Computed values

With r2SCAN, we obtain for a neutral V(Cu) center in Rh4CuZn3 (I4/mmm) (32-atom cell) an average outward breathing displacement of the defect's nearest neighbours of -0.099 Å and a max. displacement of host atoms of 0.145 Å.

With r2SCAN, we obtain for a neutral V(La) center in MgLaNi2Si2 (P-3m1) (24-atom cell) an average outward breathing displacement of the defect's nearest neighbours of 0.003 Å and a max. displacement of host atoms of 0.090 Å.

Calculations on a neutral V(P) center (site 2 of 4) in ordered Hf0.25Zr0.75P (P3m1) (32-atom cell) with r2SCAN yield an average outward breathing displacement of the defect's nearest neighbours of 0.081 Å and a max. displacement of host atoms of 0.091 Å.

With r2SCAN, we obtain for a neutral Mn(Ti) center in TiMoMn4 (F-43m) (24-atom cell) an average outward breathing displacement of the defect's nearest neighbours of -0.017 Å and a max. displacement of host atoms of 0.040 Å.